Computed values

Q: What does r²SCAN give for c-Ge (Fd-3m) at a substitutional Sb doping level of 6.8×10²⁰ cm⁻³ (atomic fraction 1.56%) (neutral dopants in a periodic supercell, undoped r2SCAN lattice parameters, without SOC, CBM taken at L) (remark: the same calculation in HSE06 missed its lab check; the band edge that is followed isn't the host's outermost in this method)?
A: The computed ΔE_g (undoped host, same electron density, jellium background) is -0.007 eV.